With DFT-r2SCAN, we obtain for Cu2GaSeS2 (space group Cc) an elastic constant C11 of 128 GPa, an elastic constant C12 of 59.8 GPa, an elastic constant C13 of 54.9 GPa, an elastic constant C22 of 134 GPa, an elastic constant C23 of 50.3 GPa and an elastic constant C33 of 137 GPa.
With DFT-r2SCAN, we obtain for I2O5 (space group P2_1/c) an elastic constant C11 of 60.9 GPa, an elastic constant C12 of 20.8 GPa, an elastic constant C13 of 14.4 GPa, an elastic constant C22 of 45.5 GPa, an elastic constant C23 of 10.5 GPa and an elastic constant C33 of 36.7 GPa.
Calculations on Ca2NiC2 (space group C2/c) with DFT-r2SCAN yield an elastic constant C46 of -10.5 GPa.
Calculations on Ge2Mg2Ni (space group C2/m) with DFT-r2SCAN yield an elastic constant C46 of 8.4 GPa.
With r2SCAN+U, we obtain for AgFeO6Si2 (space group C2/c) an elastic constant C44 of 55.5 GPa, an elastic constant C55 of 50.4 GPa, an elastic constant C66 of 65.8 GPa, an elastic constant C15 of 18.8 GPa, an elastic constant C25 of 14.8 GPa and an elastic constant C35 of 7.2 GPa.
With r2SCAN+rVV10, we obtain for C16H20Gd2O20S2 (space group P-1) an elastic constant C11 of 45.9 GPa, an elastic constant C12 of 21.6 GPa, an elastic constant C13 of 13.8 GPa, an elastic constant C22 of 68.7 GPa, an elastic constant C23 of 22.3 GPa and an elastic constant C33 of 44.6 GPa.
With DFT-r2SCAN, we obtain for Ca4MgAl2Si3O14 (space group P1) an elastic constant C44 of 68.5 GPa, an elastic constant C55 of 34.0 GPa, an elastic constant C66 of 30.1 GPa, an elastic constant C14 of -0.1 GPa, an elastic constant C15 of 1.7 GPa and an elastic constant C16 of -2.4 GPa.
With r2SCAN+rVV10, we obtain for CrRbSe4Sn (space group Pm) an elastic constant C11 of 88.2 GPa, an elastic constant C12 of 25.0 GPa, an elastic constant C13 of 11.3 GPa, an elastic constant C22 of 88.8 GPa, an elastic constant C23 of 12.2 GPa and an elastic constant C33 of 43.2 GPa.
Calculations on Fe(H2PO4)2·2H2O (space group P2_1/c) with r2SCAN+U+rVV10 yield an elastic constant C44 of 37.6 GPa, an elastic constant C55 of 25.1 GPa, an elastic constant C66 of 23.6 GPa, an elastic constant C15 of -12.3 GPa, an elastic constant C25 of -6.6 GPa and an elastic constant C35 of -19.0 GPa.
With r2SCAN+rVV10, we obtain for C18H32Cl2N12O4Zn (space group P-1) an elastic constant C24 of -0.9 GPa, an elastic constant C25 of -2.8 GPa, an elastic constant C26 of -1.1 GPa, an elastic constant C34 of -0.4 GPa, an elastic constant C35 of -0.9 GPa and an elastic constant C36 of -0.7 GPa.
With DFT-r2SCAN, we obtain for Cu3Hf2In2Ni (space group P3m1) an elastic constant C11 of 227 GPa, an elastic constant C12 of 112 GPa, an elastic constant C13 of 83.7 GPa, an elastic constant C33 of 236 GPa, an elastic constant C44 of 62.6 GPa and an elastic constant C14 of 10.7 GPa.
With r2SCAN+rVV10, we obtain for C5H4AgF3N2O3S (space group C2/c) an elastic constant C11 of 17.1 GPa, an elastic constant C12 of 11.0 GPa, an elastic constant C13 of 8.3 GPa, an elastic constant C22 of 23.9 GPa, an elastic constant C23 of 15.6 GPa and an elastic constant C33 of 29.6 GPa.
With DFT-r2SCAN, we obtain for Ba2Cd2Cu2S5 (space group C2/m) an elastic constant C46 of 1.7 GPa.
Calculations on AuC2La2 (space group C2/c) with DFT-r2SCAN (remark: elastically unstable) yield an elastic constant C11 of 99.2 GPa, an elastic constant C12 of 62.6 GPa, an elastic constant C13 of 56.1 GPa, an elastic constant C22 of 92.5 GPa, an elastic constant C23 of 35.6 GPa and an elastic constant C33 of 96.2 GPa.
With DFT-r2SCAN, we obtain for In4Mg5 (space group I4/mmm) an elastic constant C11 of 56.8 GPa, an elastic constant C12 of 48.4 GPa, an elastic constant C13 of 32.7 GPa, an elastic constant C33 of 68.7 GPa, an elastic constant C44 of 12.9 GPa and an elastic constant C66 of 15.9 GPa.
Calculations on CrS6Zr3 (space group R-3) with DFT-r2SCAN yield an elastic constant C15 of -5.6 GPa.
With r2SCAN+rVV10, we obtain for ZrNb2Te6 (space group C2/m) an elastic constant C44 of 30.0 GPa, an elastic constant C55 of 20.2 GPa, an elastic constant C66 of 29.2 GPa, an elastic constant C15 of 1.7 GPa, an elastic constant C25 of 4.5 GPa and an elastic constant C35 of 17.1 GPa.
With r2SCAN+rVV10, we obtain for Cr3MnTe8 (space group R-3m) an elastic constant C11 of 67.0 GPa, an elastic constant C12 of 22.4 GPa, an elastic constant C13 of 22.0 GPa, an elastic constant C33 of 44.5 GPa, an elastic constant C44 of 5.6 GPa and an elastic constant C14 of -0.7 GPa.
With DFT-r2SCAN, we obtain for BaPd3Si2 (space group C2/m) an elastic constant C46 of -0.1 GPa.
Calculations on Ho2O3 (space group P-3m1) with DFT-r2SCAN yield an elastic constant C11 of 279 GPa, an elastic constant C12 of 158 GPa, an elastic constant C13 of 108 GPa, an elastic constant C33 of 193 GPa, an elastic constant C44 of 92.5 GPa and an elastic constant C14 of 55.2 GPa.
With DFT-r2SCAN, we obtain for HgO3Te (space group P-1) an elastic constant C24 of 4.7 GPa, an elastic constant C25 of 2.6 GPa, an elastic constant C26 of -0.6 GPa, an elastic constant C34 of 1.4 GPa, an elastic constant C35 of -1.3 GPa and an elastic constant C36 of 0.7 GPa.
With DFT-r2SCAN, we obtain for NiAuSe4 (space group P2/m) an elastic constant C44 of 40.9 GPa, an elastic constant C55 of 24.4 GPa, an elastic constant C66 of 23.3 GPa, an elastic constant C15 of -4.0 GPa, an elastic constant C25 of 18.7 GPa and an elastic constant C35 of 10.9 GPa.
With DFT-r2SCAN, we obtain for BiO2Sm2 (space group I4/mmm) an elastic constant C11 of 136 GPa, an elastic constant C12 of 65.7 GPa, an elastic constant C13 of 37.2 GPa, an elastic constant C33 of 112 GPa, an elastic constant C44 of 24.1 GPa and an elastic constant C66 of 55.3 GPa.
With r2SCAN+U, we obtain for CaFeLaMnO6 (space group Pc) an elastic constant C11 of 318 GPa, an elastic constant C12 of 127 GPa, an elastic constant C13 of 137 GPa, an elastic constant C22 of 295 GPa, an elastic constant C23 of 113 GPa and an elastic constant C33 of 311 GPa.
Calculations on CoSc2Si2 (space group C2/m) with DFT-r2SCAN yield an elastic constant C46 of -0.4 GPa.
Calculations on Th(C2O4)2·4H2O (space group C2/c) with r2SCAN+rVV10 yield an elastic constant C11 of 74.1 GPa, an elastic constant C12 of 21.1 GPa, an elastic constant C13 of 43.9 GPa, an elastic constant C22 of 35.1 GPa, an elastic constant C23 of 23.0 GPa and an elastic constant C33 of 66.8 GPa.
With DFT-r2SCAN, we obtain for Ge3InSr2Zn4 (space group P-4m2) an elastic constant C11 of 102 GPa, an elastic constant C12 of 42.3 GPa, an elastic constant C13 of 36.0 GPa, an elastic constant C33 of 124 GPa, an elastic constant C44 of 32.4 GPa and an elastic constant C66 of 37.4 GPa.
With r2SCAN+U, we obtain for FeO12Sb4 (space group P1) an elastic constant C11 of 202 GPa, an elastic constant C12 of 95.1 GPa, an elastic constant C13 of 37.7 GPa, an elastic constant C22 of 224 GPa, an elastic constant C23 of 53.9 GPa and an elastic constant C33 of 287 GPa.
Calculations on Ba4Ca5Sr4 (space group I4/m) with DFT-r2SCAN yield an elastic constant C16 of -0.1 GPa.
Calculations on B2BaIrRu (space group I-4m2) with DFT-r2SCAN yield an elastic constant C11 of 208 GPa, an elastic constant C12 of 39.0 GPa, an elastic constant C13 of 68.0 GPa, an elastic constant C33 of 121 GPa, an elastic constant C44 of 21.7 GPa and an elastic constant C66 of 123 GPa.
With DFT-r2SCAN, we obtain for CaF4H2 (space group Fddd) an elastic constant C11 of 131 GPa, an elastic constant C12 of 71.4 GPa, an elastic constant C13 of 32.9 GPa, an elastic constant C22 of 101 GPa, an elastic constant C23 of 43.7 GPa and an elastic constant C33 of 65.6 GPa.
With DFT-r2SCAN, we obtain for C2Hf3In2V (space group P3m1) an elastic constant C11 of 273 GPa, an elastic constant C12 of 63.3 GPa, an elastic constant C13 of 62.0 GPa, an elastic constant C33 of 256 GPa, an elastic constant C44 of 91.5 GPa and an elastic constant C14 of 2.0 GPa.